Simulation summary

compound	symmetry	case	theory	remark	conduction band minimum below the vacuum level [eV]
TaOI2	C2/m	isolated sheet, 1 layer thick	HSE06+D3	-	3.80
TiHfS4	C2/m	isolated sheet, 1 layer thick	HISS	-	5.40
PbO	Pnma	sheet, 2 layers	r²SCAN+rVV10	-	2.46
InSbSe	Pm	isolated sheet, 2-layer	HSE06+D3	doubtful	3.57